Simulation summary

Calculations on TiPt3Si3Ge in Pm (-1% uniaxial strain along [010]) with PBEsol yield an atomic volume of 15.3 Å^3/atom.
With SCAN, we obtain for the Ag-In compound AgIn in P3m1 an atomic volume of 20.8 Å^3/atom.
Calculations on Mg2GeSiN4 in Pc (at 5 GPa) with r2SCAN yield an atomic volume of 10.9 Å^3/atom.
With PET-MAD-S 1.6 (machine-learned potential), we obtain for SnIn2S2Te2 in I-4m2 an atomic volume of 27.9 Å^3/atom.